Simulation summary

| Crystal | Space group | Method | Remark | Formation enthalpy [eV per atom] |
|---|---|---|---|---|
| ZrTaSn2S8 | P2/m | LDA | doubtful: it includes the strain energy of another functional's geometry | -1.07 |
| Rb2MgCdF6 | Fm-3m | PBEsol+D3 | - | -2.92 |
| trigonal ordered Rb0.5K0.5PbBi | P3m1 | HSE06 | - | -0.30 |
| orthorhombic ordered Sn0.5Si2.5C | Pmm2 | r²SCAN | - | 0.56 |